Compound, Symmetry, Functional, Remark, "Energy of mixing ΔE_mix (reference states: ZrN and VN, both in space group Fm-3m) [meV per atom]"
ZrVN2, P4/mmm, RPA@PBEsol, doubtful: it includes the strain energy of another functional's geometry, 101.3